Computed values

| Crystal | Symmetry | Case | Method | Remark | Formation energy [eV] |
|---|---|---|---|---|---|
| PdCuSn | I4/mmm, #139 | neutral copper antisite on the tin site, 30-atom supercell, elemental reference states | MS-PBEl | doubtful: it includes the strain energy of another functional's geometry | 1.52 |
| Sc2Rh6B | Fm-3m, #225 | neutral rhodium antisite on the scandium site, 36-atom supercell, elemental reference states | AM05 | doubtful: it includes the strain energy of another functional's geometry | 3.54 |